DFT results

| Crystal | Symmetry | Case | Functional | Remark | Result |
|---|---|---|---|---|---|
| monoclinic Se2O5 (diselenium pentoxide) | P21/c | electrons as charge carriers | r²SCAN with spin–orbit coupling | - | Seebeck coefficient at 600 K (doping 1e+18 per cm³) -743 μV/K; Seebeck coefficient at 600 K (doping 1e+19 per cm³) -544 μV/K; Seebeck coefficient at 600 K (doping 1e+20 per cm³) -347 μV/K; Seebeck coefficient at 600 K (doping 1e+21 per cm³) -155 μV/K |
| olivine-type LiScSiO4 | - | electrons as charge carriers | r²SCAN with spin–orbit coupling | - | Seebeck coefficient at 600 K (doping 1e+18 per cm³) -801 μV/K; Seebeck coefficient at 600 K (doping 1e+19 per cm³) -603 μV/K; Seebeck coefficient at 600 K (doping 1e+20 per cm³) -406 μV/K; Seebeck coefficient at 600 K (doping 1e+21 per cm³) -216 μV/K |
| tetragonal Ag2AuAsS4 | I-4 | electrons as charge carriers | r²SCAN with spin–orbit coupling | The undoped crystal's own electrons and holes change the coefficient by 10 μV/K or more up to 10¹⁸ per cm³ at 600 K and up to 10¹⁹ at 900 K, and the second set's often at heavier doping and lower temperature too. Those values hang on the gap, and on giving electrons and holes the same relaxation time. r2SCAN usually makes a gap too narrow. HSE06 gives these bands a gap of 0.83 eV | Seebeck coefficient at 600 K (doping 1e+18 per cm³) -131 μV/K; Seebeck coefficient at 600 K (doping 1e+19 per cm³) -123 μV/K; Seebeck coefficient at 600 K (doping 1e+20 per cm³) -57 μV/K |
| CuMgVO4 | Cmcm | holes | r²SCAN with spin–orbit coupling | The undoped crystal's own electrons and holes change the coefficient by 10 μV/K or more up to 10¹⁸ per cm³ at 900 K, and the second set's often at heavier doping and lower temperature too. Those values hang on the gap, and on giving electrons and holes the same relaxation time. r2SCAN usually makes a gap too narrow. HSE06 gives these bands a gap of 2.62 eV | Seebeck coefficient at 600 K (doping 1e+18 per cm³) 836 μV/K; Seebeck coefficient at 600 K (doping 1e+19 per cm³) 638 μV/K; Seebeck coefficient at 600 K (doping 1e+20 per cm³) 440 μV/K; Seebeck coefficient at 600 K (doping 1e+21 per cm³) 241 μV/K |
| orthorhombic TlHgCl3 | Pnma | electrons as charge carriers | r²SCAN with spin–orbit coupling | - | Seebeck coefficient at 600 K (doping 1e+18 per cm³) -630 μV/K; Seebeck coefficient at 600 K (doping 1e+19 per cm³) -432 μV/K; Seebeck coefficient at 600 K (doping 1e+20 per cm³) -236 μV/K; Seebeck coefficient at 600 K (doping 1e+21 per cm³) -60 μV/K |
| thortveitite-type erbium disilicate | - | valence-band holes | DFT-HSE06 | - | Seebeck coefficient at 600 K (doping 1e+18 per cm³) 791 μV/K; Seebeck coefficient at 600 K (doping 1e+19 per cm³) 593 μV/K; Seebeck coefficient at 600 K (doping 1e+20 per cm³) 396 μV/K; Seebeck coefficient at 600 K (doping 1e+21 per cm³) 208 μV/K |
| orthorhombic ZnBeS2 | Pmc21 | electrons as charge carriers | HSE06 with spin–orbit coupling | - | Seebeck coefficient at 600 K (doping 1e+18 per cm³) -614 μV/K; Seebeck coefficient at 600 K (doping 1e+19 per cm³) -417 μV/K; Seebeck coefficient at 600 K (doping 1e+20 per cm³) -232 μV/K; Seebeck coefficient at 600 K (doping 1e+21 per cm³) -99 μV/K |
| monoclinic ZrMo2O8 (zirconium molybdate) | C2/c | valence-band holes | r²SCAN with spin–orbit coupling | - | Seebeck coefficient at 600 K (doping 1e+18 per cm³) 805 μV/K; Seebeck coefficient at 600 K (doping 1e+19 per cm³) 607 μV/K; Seebeck coefficient at 600 K (doping 1e+20 per cm³) 409 μV/K; Seebeck coefficient at 600 K (doping 1e+21 per cm³) 214 μV/K |
| monoclinic ZnGe2F6 | C2/c | electrons as charge carriers | r²SCAN with spin–orbit coupling | - | Seebeck coefficient at 600 K (doping 1e+18 per cm³) -788 μV/K; Seebeck coefficient at 600 K (doping 1e+19 per cm³) -590 μV/K; Seebeck coefficient at 600 K (doping 1e+20 per cm³) -391 μV/K; Seebeck coefficient at 600 K (doping 1e+21 per cm³) -194 μV/K |
| La3YO6 | Ia-3 | holes | r²SCAN with spin–orbit coupling | - | Seebeck coefficient at 600 K (doping 1e+18 per cm³) 680 μV/K; Seebeck coefficient at 600 K (doping 1e+19 per cm³) 482 μV/K; Seebeck coefficient at 600 K (doping 1e+20 per cm³) 289 μV/K; Seebeck coefficient at 600 K (doping 1e+21 per cm³) 120 μV/K |
| SrZrV2O8 | C2/m | holes | r²SCAN with spin–orbit coupling | - | Seebeck coefficient at 600 K (doping 1e+18 per cm³) 732 μV/K; Seebeck coefficient at 600 K (doping 1e+19 per cm³) 534 μV/K; Seebeck coefficient at 600 K (doping 1e+20 per cm³) 338 μV/K; Seebeck coefficient at 600 K (doping 1e+21 per cm³) 159 μV/K |
| Ba3SiS5 | I4/mcm | holes | r²SCAN with spin–orbit coupling | - | Seebeck coefficient at 600 K (doping 1e+18 per cm³) 638 μV/K; Seebeck coefficient at 600 K (doping 1e+19 per cm³) 442 μV/K; Seebeck coefficient at 600 K (doping 1e+20 per cm³) 258 μV/K; Seebeck coefficient at 600 K (doping 1e+21 per cm³) 112 μV/K |
| half-Heusler ScPdSb | F-43m | electrons as charge carriers | r²SCAN with spin–orbit coupling | The undoped crystal's own electrons and holes change the coefficient by 10 μV/K or more up to 10¹⁸ per cm³ at 300 K, up to 10¹⁹ at 600 K and up to 10²⁰ at 900 K, and the second set's often at heavier doping and lower temperature too. Those values, of which some even have their sign reversed, hang on the gap, and on giving electrons and holes the same relaxation time. HSE06 gives these bands a gap of 0.40 eV | Seebeck coefficient at 600 K (doping 1e+18 per cm³) 40 μV/K; Seebeck coefficient at 600 K (doping 1e+19 per cm³) -148 μV/K; Seebeck coefficient at 600 K (doping 1e+20 per cm³) -290 μV/K; Seebeck coefficient at 600 K (doping 1e+21 per cm³) -120 μV/K |
| cubic Pb7SnTe8 | Fm-3m | valence-band holes | HSE06 with spin–orbit coupling | - | Seebeck coefficient at 600 K (doping 1e+18 per cm³) -41 μV/K; Seebeck coefficient at 600 K (doping 1e+19 per cm³) 148 μV/K; Seebeck coefficient at 600 K (doping 1e+20 per cm³) 206 μV/K; Seebeck coefficient at 600 K (doping 1e+21 per cm³) 74 μV/K |
| tetragonal BaMg4Ge3 | P4/mmm | electrons as charge carriers | r²SCAN with spin–orbit coupling | The undoped crystal's own electrons and holes change the coefficient by 10 μV/K or more up to 10²⁰ per cm³ at 300 K, up to 10²⁰ at 600 K and up to 10²⁰ at 900 K, and the second set's often at heavier doping and lower temperature too. Those values, of which some even have their sign reversed, hang on the overlap, and on giving electrons and holes the same relaxation time. r2SCAN can close a real gap. HSE06 gives these bands no gap | Seebeck coefficient at 600 K (doping 1e+18 per cm³) 37 μV/K; Seebeck coefficient at 600 K (doping 1e+19 per cm³) 35 μV/K; Seebeck coefficient at 600 K (doping 1e+20 per cm³) 9 μV/K; Seebeck coefficient at 600 K (doping 1e+21 per cm³) -42 μV/K |
| pseudowollastonite-type strontium germanate | - | electrons as charge carriers | HSE06 with spin–orbit coupling | - | Seebeck coefficient at 600 K (doping 1e+18 per cm³) -479 μV/K; Seebeck coefficient at 600 K (doping 1e+19 per cm³) -284 μV/K; Seebeck coefficient at 600 K (doping 1e+20 per cm³) -114 μV/K |
| monoclinic ordered Cd0.5Zn0.5Te | Cm | electrons as charge carriers | HSE06 with spin–orbit coupling | - | Seebeck coefficient at 600 K (doping 1e+18 per cm³) -309 μV/K; Seebeck coefficient at 600 K (doping 1e+19 per cm³) -135 μV/K; Seebeck coefficient at 600 K (doping 1e+20 per cm³) -50 μV/K |
| orthorhombic BaYAgSe2S | Cmcm | electrons as charge carriers | HSE06 with spin–orbit coupling | - | Seebeck coefficient at 600 K (doping 1e+18 per cm³) -523 μV/K; Seebeck coefficient at 600 K (doping 1e+19 per cm³) -327 μV/K; Seebeck coefficient at 600 K (doping 1e+20 per cm³) -148 μV/K; Seebeck coefficient at 600 K (doping 1e+21 per cm³) -44 μV/K |
| orthorhombic Ag2SnTeS2 | Cmc21 | electrons as charge carriers | HSE06 with spin–orbit coupling | - | Seebeck coefficient at 600 K (doping 1e+18 per cm³) -341 μV/K; Seebeck coefficient at 600 K (doping 1e+19 per cm³) -162 μV/K; Seebeck coefficient at 600 K (doping 1e+20 per cm³) -56 μV/K |
| BaIr4S8 | C2/m | electrons | HSE06 with spin–orbit coupling | - | Seebeck coefficient at 600 K (doping 1e+18 per cm³) -692 μV/K; Seebeck coefficient at 600 K (doping 1e+19 per cm³) -494 μV/K; Seebeck coefficient at 600 K (doping 1e+20 per cm³) -298 μV/K; Seebeck coefficient at 600 K (doping 1e+21 per cm³) -118 μV/K |
| InPS4 | I-4 | electrons | r²SCAN with spin–orbit coupling | - | Seebeck coefficient at 600 K (doping 1e+18 per cm³) -663 μV/K; Seebeck coefficient at 600 K (doping 1e+19 per cm³) -466 μV/K; Seebeck coefficient at 600 K (doping 1e+20 per cm³) -280 μV/K; Seebeck coefficient at 600 K (doping 1e+21 per cm³) -125 μV/K |
| Ru3Al2Si3 | P-1 | holes | HSE06 with spin–orbit coupling | - | Seebeck coefficient at 600 K (doping 1e+18 per cm³) 490 μV/K; Seebeck coefficient at 600 K (doping 1e+19 per cm³) 313 μV/K; Seebeck coefficient at 600 K (doping 1e+20 per cm³) 159 μV/K; Seebeck coefficient at 600 K (doping 1e+21 per cm³) 53 μV/K |
| tetragonal HfTi2Pt4Sb4 | I-42m | valence-band holes | HSE06 with spin–orbit coupling | - | Seebeck coefficient at 600 K (doping 1e+18 per cm³) 705 μV/K; Seebeck coefficient at 600 K (doping 1e+19 per cm³) 507 μV/K; Seebeck coefficient at 600 K (doping 1e+20 per cm³) 313 μV/K; Seebeck coefficient at 600 K (doping 1e+21 per cm³) 142 μV/K |
| orthorhombic Ag2SiSe3 | Cmc21 | valence-band holes | HSE06 with spin–orbit coupling | - | Seebeck coefficient at 600 K (doping 1e+18 per cm³) 586 μV/K; Seebeck coefficient at 600 K (doping 1e+19 per cm³) 389 μV/K; Seebeck coefficient at 600 K (doping 1e+20 per cm³) 199 μV/K; Seebeck coefficient at 600 K (doping 1e+21 per cm³) 78 μV/K |
| tetragonal Cu2AuAsSe4 | I-42m | valence-band holes | r²SCAN with spin–orbit coupling | The undoped crystal's own electrons and holes change the coefficient by 10 μV/K or more up to 10²¹ per cm³ at 300 K, up to 10²¹ at 600 K and up to 10²¹ at 900 K, and the second set's often at heavier doping and lower temperature too. Those values hang on the overlap, and on giving electrons and holes the same relaxation time. r2SCAN can close a real gap | Seebeck coefficient at 600 K (doping 1e+18 per cm³) 36 μV/K; Seebeck coefficient at 600 K (doping 1e+19 per cm³) 36 μV/K; Seebeck coefficient at 600 K (doping 1e+20 per cm³) 41 μV/K; Seebeck coefficient at 600 K (doping 1e+21 per cm³) 60 μV/K |
| triclinic Ba2VO2F5 | P-1 | electrons as charge carriers | r²SCAN with spin–orbit coupling | The electrons are so heavy that they may hop rather than move in bands, which the calculation assumes | Seebeck coefficient at 600 K (doping 1e+18 per cm³) -798 μV/K; Seebeck coefficient at 600 K (doping 1e+19 per cm³) -600 μV/K; Seebeck coefficient at 600 K (doping 1e+20 per cm³) -400 μV/K; Seebeck coefficient at 600 K (doping 1e+21 per cm³) -196 μV/K |
| tetragonal TiGeO3 | I4/m | electrons as charge carriers | r²SCAN+U with spin–orbit coupling | - | Seebeck coefficient at 600 K (doping 1e+18 per cm³) -613 μV/K; Seebeck coefficient at 600 K (doping 1e+19 per cm³) -415 μV/K; Seebeck coefficient at 600 K (doping 1e+20 per cm³) -223 μV/K; Seebeck coefficient at 600 K (doping 1e+21 per cm³) -55 μV/K |
| monoclinic Li3TaO4 (lithium orthotantalate) | P2/c | valence-band holes | HSE06 with spin–orbit coupling | - | Seebeck coefficient at 600 K (doping 1e+18 per cm³) 813 μV/K; Seebeck coefficient at 600 K (doping 1e+19 per cm³) 615 μV/K; Seebeck coefficient at 600 K (doping 1e+20 per cm³) 418 μV/K; Seebeck coefficient at 600 K (doping 1e+21 per cm³) 230 μV/K |
| orthorhombic ordered Ba1.5Sr0.5Ge | Ibam | electrons as charge carriers | HSE06 with spin–orbit coupling | - | Seebeck coefficient at 600 K (doping 1e+18 per cm³) -171 μV/K; Seebeck coefficient at 600 K (doping 1e+19 per cm³) -209 μV/K; Seebeck coefficient at 600 K (doping 1e+20 per cm³) -99 μV/K; Seebeck coefficient at 600 K (doping 1e+21 per cm³) -74 μV/K |
| monoclinic FeRuP4 | P2/m | electrons as charge carriers | r²SCAN with spin–orbit coupling | The undoped crystal's own electrons and holes change the coefficient by 10 μV/K or more up to 10¹⁹ per cm³ at 600 K and up to 10²⁰ at 900 K, and the second set's often at heavier doping and lower temperature too. Those values, of which some even have their sign reversed, hang on the gap, and on giving electrons and holes the same relaxation time. r2SCAN usually makes a gap too narrow. HSE06 gives these bands a gap of 1.11 eV | Seebeck coefficient at 600 K (doping 1e+18 per cm³) -17 μV/K; Seebeck coefficient at 600 K (doping 1e+19 per cm³) -424 μV/K; Seebeck coefficient at 600 K (doping 1e+20 per cm³) -309 μV/K; Seebeck coefficient at 600 K (doping 1e+21 per cm³) -137 μV/K |
| cubic Ca4P2Se | Fd-3m | valence-band holes | HSE06 with spin–orbit coupling | - | Seebeck coefficient at 600 K (doping 1e+18 per cm³) 848 μV/K; Seebeck coefficient at 600 K (doping 1e+19 per cm³) 649 μV/K; Seebeck coefficient at 600 K (doping 1e+20 per cm³) 450 μV/K; Seebeck coefficient at 600 K (doping 1e+21 per cm³) 250 μV/K |
| orthorhombic RbOH·H2O | Cmc21 | electrons as charge carriers | r²SCAN with spin–orbit coupling | - | Seebeck coefficient at 600 K (doping 1e+18 per cm³) -481 μV/K; Seebeck coefficient at 600 K (doping 1e+19 per cm³) -286 μV/K; Seebeck coefficient at 600 K (doping 1e+20 per cm³) -115 μV/K |